DFT results

Task: estimate the transition-state theory on r2SCAN+rVV10 result for the reaction N-H* + HfCp(NMe2)3 → N-Hf(NMe2)3* + CpH (first ligand exchange) on β-Si3N4(0001) with 6.0 surface NH2 and 6.0 surface NH species per square nanometre (in-plane supercell area 1.50 nm²) (remark: this method missed its lab check on barriers; a higher saddle may lie on the way).
Answer: log10 k (s⁻¹) for barrier crossing from the adsorbed state, 100 °C -13.0, log10 k (s⁻¹) for barrier crossing from the adsorbed state, 200 °C -7.4, log10 k (s⁻¹) for barrier crossing from the adsorbed state, 300 °C -3.9 and log10 k (s⁻¹) for barrier crossing from the adsorbed state, 400 °C -1.3

Q: What does DFT (LDA) give for polar orthorhombic (Pca21) HfO2 with Y on 6.25% of the cation sites and compensating vacancies on 1.56% of the O sites ((111) film at +1% biaxial strain, one quasi-random Hf30Y2O63 cell) (remark: not checked against measurements)?
A: The one third of the trace of the static dielectric tensor at fixed strain is 22.2, the low-frequency dielectric constant along the growth direction at constant strain is 21.5, the ε∞ (mean) is 5.08, the static dielectric constant for E ∥ a (long axis), clamped cell is 19.5, the κ along b (static, fixed strain) is 24.0 and the clamped static relative permittivity along the polar axis c is 23.2.

Task: estimate the r2SCAN+rVV10 result for the reaction Si-O + H2 → Si-H + H-O of one molecule with one Si-O bond in Si27C18O45H54 model of porous organosilicate glass (SiCOH) with two methyls for every three silicon atoms (saddle-point configuration for one bond chosen for a low-lying TS, originally 1.62 Å long, with target Si attached to 3 O and 1 C and departing O to 2 Si at 136° relative to the bond) (remark: the glass is a bond-switching model).
Answer: imaginary normal-mode frequency with the remainder of the glass matrix immobilized 893 cm^-1, d(Si–O) between the attacked and leaving atoms 1.81 Å, d(Si–H) between the attacked atom and the attacking atom from the molecule 1.71 Å, H(attacking)–H(transferred) distance 1.24 Å and distance between the leaving O and the transferred H 1.08 Å

Task: estimate the r2SCAN+rVV10 result for the reaction C5HF6O2* + H2 → Hhfac + H* at a full inhibitor layer of hexafluoroacetylacetone (enol) (bound by Hhfac + OH* → C5HO2F6* + H2O; 2.7 per nm²) on amorphous Al2O3 surface with an OH density of 7.2 nm⁻² (in-plane cell area 1.11 nm²) (remark: one patch of a glass that a learned potential made; the slab has a lower form).
Answer: Bader charge on the reacting Al atom in the transition state 2.56 e and Bader charge on the reacting O atom in the transition state -1.17 e